Calculations on ordoñezite (ZnSb2O6) (temperature: 300, mass of: Sb, mass: 180.9) with Boltzmann equation in r²SCAN, with Sb's mass set to 180.9 yield an average lattice thermal conductivity at room temperature (BTE, r2SCAN) with the atomic mass of one element changed of 18.90 W/mK, a largest principal value of the r2SCAN BTE lattice thermal conductivity tensor at room temperature with the mass of one element artificially altered of 19.85 W/mK, a κ_lat along the lowest-conductivity axis (T = 300 K, BTE, r²SCAN, mass of one atomic species changed) of 18.42 W/mK, a ratio of maximum to minimum directional lattice thermal conductivity at room temperature from the Boltzmann transport equation with r2SCAN and an altered atomic mass for one element of 1.08, a direction-averaged κ_L at room temperature without isotope scattering (r2SCAN phonon BTE, modified atomic mass for one element) of 19.24 W/mK and an average frequency-normalised phonon broadening at room temperature from Boltzmann transport in r2SCAN with a modified mass for one element of 1.02 %. Calculations on BeAu2SiTe4 in I-4, no. 82 (temperature: 300, mass of: Au, mass: 107.9) with Boltzmann equation in r²SCAN+rVV10, with Au's mass set to 107.9 yield an average lattice thermal conductivity at room temperature (BTE, r2SCAN) with the atomic mass of one element changed of 0.56 W/mK, a largest principal value of the r2SCAN BTE lattice thermal conductivity tensor at room temperature with the mass of one element artificially altered of 0.62 W/mK, a κ_lat along the lowest-conductivity axis (T = 300 K, BTE, r²SCAN, mass of one atomic species changed) of 0.45 W/mK, a ratio of maximum to minimum directional lattice thermal conductivity at room temperature from the Boltzmann transport equation with r2SCAN and an altered atomic mass for one element of 1.37, a direction-averaged κ_L at room temperature without isotope scattering (r2SCAN phonon BTE, modified atomic mass for one element) of 0.57 W/mK and an average frequency-normalised phonon broadening at room temperature from Boltzmann transport in r2SCAN with a modified mass for one element of 7.84 %. Calculations on Mg2TaN3 in Cmc2_1, no. 36 (temperature: 300, mass of: Ta, mass: 24.3) with Boltzmann equation in r²SCAN, with Ta's mass set to 24.3 yield an average lattice thermal conductivity at room temperature (BTE, r2SCAN) with the atomic mass of one element changed of 49.33 W/mK, a largest principal value of the r2SCAN BTE lattice thermal conductivity tensor at room temperature with the mass of one element artificially altered of 56.91 W/mK, a κ_lat along the lowest-conductivity axis (T = 300 K, BTE, r²SCAN, mass of one atomic species changed) of 43.44 W/mK, a ratio of maximum to minimum directional lattice thermal conductivity at room temperature from the Boltzmann transport equation with r2SCAN and an altered atomic mass for one element of 1.31, a direction-averaged κ_L at room temperature without isotope scattering (r2SCAN phonon BTE, modified atomic mass for one element) of 52.63 W/mK and an average frequency-normalised phonon broadening at room temperature from Boltzmann transport in r2SCAN with a modified mass for one element of 0.55 %. Calculations on CuPt-ordered GaAlAs2 (temperature: 300, mass of: As, mass: 121.8) with Boltzmann equation in r²SCAN, with As's mass set to 121.8 yield an average lattice thermal conductivity at room temperature (BTE, r2SCAN) with the atomic mass of one element changed of 51.50 W/mK, a largest principal value of the r2SCAN BTE lattice thermal conductivity tensor at room temperature with the mass of one element artificially altered of 53.37 W/mK, a κ_lat along the lowest-conductivity axis (T = 300 K, BTE, r²SCAN, mass of one atomic species changed) of 47.76 W/mK, a ratio of maximum to minimum directional lattice thermal conductivity at room temperature from the Boltzmann transport equation with r2SCAN and an altered atomic mass for one element of 1.12, a direction-averaged κ_L at room temperature without isotope scattering (r2SCAN phonon BTE, modified atomic mass for one element) of 51.94 W/mK and an average frequency-normalised phonon broadening at room temperature from Boltzmann transport in r2SCAN with a modified mass for one element of 0.31 %.